DFT results

- RuOF4* + Si* -> RuOF3* + SiF* on Ru (0001): optB88-vdW//rev-vdW-DF2 (remark: the same calculation in rev-vdW-DF2 missed its lab check) activation energy E_a (reference: reactants adsorbed separately) 0.41 eV
- C15 CuBe2, (110) top surface, current in that plane and perpendicular to [1-10], single crystal with fully diffuse surfaces: r2SCAN + a Boltzmann size-effect model (remark: not checked against measurements; its bulk resistivity comes from a calculation that missed its lab check) resistivity of a 5 nm wide square wire at 295 K 33.1 μΩ-cm, resistivity of a 10 nm wide square wire at 295 K 19.1 μΩ-cm, resistivity of a 20 nm wide square wire at 295 K 11.9 μΩ-cm
- adsorbate-free Mo (110) facet, surface Mo atom (bonded to 10 Mo, and to C and Ga of the adsorbate; 0.1 Å above the adsorbate-free surface's top heavy atom; one of 3 alike) beside intact adsorbed GaMe3, coverage 0.89 per nm²: r2SCAN on r2SCAN+rVV10 geometries (remark: at best metastable, as a reacted form is lower) atoms-in-molecules (AIM) charge on Mo in the ground state 0.11 e, QTAIM charge of Mo in the presence of the core hole, including the hole's charge -0.34 e
- bare (111) face of copper, HfI4 adsorbed on a full inhibitor layer of acetylacetone (enol) (bound by Hacac → C5H7O2* + ½ H2; 2.7 per nm²), less one molecule per cell,, 1.48 nm² cell: transition-state theory on r2SCAN+rVV10 (remark: not checked against measurements; the inhibitors move aside, over an unknown barrier; with estimated vibrations) Arrhenius activation energy E_a,des for desorption of the intact molecule, T = 250 °C 3.55 eV, base-10 logarithm of the Arrhenius A factor for non-dissociative desorption in s⁻¹ at 250 °C 18.2, log10 of the molecular desorption rate constant in s⁻¹ at 150 °C -24.2, log10 of the molecular desorption rate constant in s⁻¹ at 250 °C -16.1, log10 of the molecular desorption rate constant in s⁻¹ at 350 °C -10.6
- amorphous InGaZnO_x (In/Ga/Zn molar ratio 2/1/1), Zn atom (bonded to 4 O; 3.61 Å from the defect) at an O vacancy (charge +2; the missing O was bonded to 3 In and 1 Zn; nearest metals In at 2.4 Å, Zn at 2.5 Å, In at 2.6 Å, In at 2.6 Å and In at 3.4 Å): LAK on r2SCAN geometries (remark: such values missed their lab check; a learned potential made the glass) ⁶⁷Zn quadrupole coupling constant (C_Q) 25.7 MHz
- pair of neutral N and As atoms in vacuum, lowest electronic state found, classical scattering by the repulsive part of the potential, by centre-of-mass energy: scalar-relativistic Hartree-Fock (remark: not checked against measurements) momentum transfer cross-section σ_mt at a collision energy of 100 eV 2.46 Å², momentum transfer cross-section σ_mt at a collision energy of 300 eV 1.37 Å², momentum transfer cross-section σ_mt at a collision energy of 1000 eV 0.630 Å², momentum transfer cross-section σ_mt at a collision energy of 3000 eV 0.276 Å²
- antipolar orthorhombic (Pbca) HfO2 doped with 6.25 cat.% Al, charge-compensated by oxygen vacancies on 1.56% of the O sites, clamped to the polar phase's (001) plane at -2% biaxial strain, in its own lowest orientation, one quasi-random Hf30Al2O63 cell: GGA-PBEsol (remark: not checked against measurements) shortest pseudocubic lattice parameter 4.898 Å, median of the three pseudocubic lattice parameters 5.114 Å, longest cell edge in the pseudocubic setting 5.193 Å
- quartz (SiO2) [P3221], substitutional C impurity at the Si site paired with a substitutional Mg impurity at the Si site (C(Si)–Mg(Si)), charge -1, spin 1/2, about C1 symmetry, nucleus: O with 2 Si at 1.61 to 1.62 Å, 2.52 Å from the atom with the most spin: r2SCAN on HSE06 geometries (remark: in a test radical the isotropic part was over 25% off the all-electron value) ¹⁷O A_iso -20.0 MHz, anisotropic ¹⁷O hyperfine coupling constant b (A∥ = a + 2b) -10.5 MHz